First-principles data

DFT (LDA) run on Hf2ZrSe3Te3 in P3m1, #156, neutral Te vacancy defect (Vac_Te) (site 3 of 3), 36-site supercell, all Δμ = 0 relative to the elemental phases (remark: doubtful: it includes the strain energy of another functional's geometry) finished: ΔEf = 3.47 eV